Lu2ScAlO6 (I4/m)
functional: TPSS
remark: doubtful: it includes the strain energy of another functional's geometry
formation energy: -3.4 eV per atom

Ni6SbSe2 (I4mm)
functional: DFT-r2SCAN
formation energy: -0.2 eV per atom

Al3As2Sb (C222)
functional: DFT (LDA)
remark: doubtful: it includes the strain energy of another functional's geometry
formation energy: -0.3 eV per atom

AgScS2 (R3m)
functional: PET-OMat-S (machine-learned potential)
formation energy: -1.2 eV per atom

InAl2Sb2As (P3m1)
functional: PBEsol+D3(BJ)
remark: doubtful: it includes the strain energy of another functional's geometry
formation energy: -0.1 eV per atom

Mg2GeZnO4 (P4mm)
functional: SevenNet-l3i5 (machine-learned potential)
formation energy: -1.8 eV per atom

La2RuScO6 (P4/mmm)
functional: DFT-PBEsol
formation energy: -2.8 eV per atom

4H-tin(IV) sulfide
functional: DFT (LDA)
remark: doubtful: it includes the strain energy of another functional's geometry
formation energy: -0.5 eV per atom
experiment: SnS2 (P-3m1): formation enthalpy -40 kcal/mol (298 K)